DFT results

r2SCAN ΔSCF on r2SCAN+rVV10 geometries gives an N atom (in C4H13HfN2O; bonded to 2 C and Hf; one of 2 alike) of the adsorbed product of the step O-Hf(C5H5)(NMe2)2* + H2O → O-Hf(NMe2)2(OH)* + CpH (earlier: HfCp(NMe2)3 binds at O-H and loses NMe2 as HNMe2) on α-cristobalite SiO₂(101) slab with single (Q3) silanols at a coverage of 4.9 nm⁻² (adsorbed at a surface density of 0.61 × 10¹⁴ per cm²) (remark: not checked against measurements; the product may have lower forms) a binding-energy shift of the N 1s photoelectron line from that of N with 2 C and one Hf as bonded neighbours in the gaseous HfCp(NMe2)3 precursor of 0.58 eV, a N 1s XPS binding energy shift due to initial-state effects, relative to N attached to 2 C and Hf in HfCp(NMe2)3 precursor vapor of 0.94 eV and a N 1s binding energy shift due to final-state effects (reference: N attached to 2 C and one Hf in an isolated CpHf(NMe2)3 molecule) of -0.36 eV.
ωB97M-V//ωB97X-D3(BJ) gives the gas-phase fragmentation pathway [BiBr]⁺ → [Br]⁺ + Bi (remark: not checked against measurements) a ΔE of dissociation at 0 K of 6.28 eV.
DFT (r2SCAN) predicts that a Ga atom (bonded to 5 O; 3.72 Å from the defect) at an O vacancy (charge +2; the missing O was bonded to 1 In and 2 Ga; nearest metals In at 2.2 Å, Ga at 2.7 Å, Ga at 2.8 Å, In at 3.3 Å and Ga at 3.5 Å) in In-Ga-Zn oxide (amorphous, 1:4:1 metal atomic ratio) (remark: not checked against measurements; a learned potential made the glass; without the cell's charged background, about 0.2 eV higher per unit of positive charge; with the core hole its sign may differ) has a Ga 1s XPS binding energy shift (initial-state approximation) referenced to the mean of all Ga sites in the defect-free film of 0.01 eV and an initial-state ΔBE(Ga 1s) vs. the same atom without the defect of -0.18 eV.
LAK on r2SCAN geometries gives an In atom (bonded to 6 O; to 5 O without the defect; 2.73 Å from the defect) at interstitial H (charge -1; as a hydroxyl; nearest metals Zn at 2.6 Å, Zn at 2.7 Å, In at 2.7 Å, Ga at 3.1 Å and Ga at 3.3 Å) in InGaZnO₄ in the amorphous state (remark: such values missed their lab check, which had only other elements; a learned potential made the glass; metals trap two of the electrons, and in HSE06 such forms are almost never as stable as charge +1; includes a lasting rearrangement of the glass) a QCC C_Q for In-115 of 136 MHz.